Simulation summary

r²SCAN gives B on C's site next to S on C's site in 4H-SiC in P63mc (4H polytype, charge -1, on the C site with 4 Si at 1.88 to 1.90 Å and the C site with 4 Si at 1.89 Å) (remark: such values missed their lab check; the frozen core may make Si's shifts 10 to 20% too large) an initial-state shift in Si 2p core-electron binding energy (ΔCEBE) from its perfect-crystal value, for a single atom 1.3 Å from the defect center of -0.49 eV, an initial-state shift in Si 2p core-electron binding energy (ΔCEBE) from its perfect-crystal value, for a single atom 2.2 Å from the defect center of 0.24 eV, an initial-state Si 2p core-level shift (CLS) in binding energy vs. pristine bulk, mean over 2 atoms 2.5 Å from the defect centre of -0.86 eV, an initial-state shift in Si 2p core-electron binding energy (ΔCEBE) from its perfect-crystal value, for a single atom 3.2 Å from the defect center of 0.33 eV, an initial-state shift in Si 2p core-electron binding energy (ΔCEBE) from its perfect-crystal value, for a single atom 3.3 Å from the defect center of -0.83 eV and an initial-state shift in Si 2p core-electron binding energy (ΔCEBE) from its perfect-crystal value, for a single atom 3.6 Å from the defect center of -0.83 eV.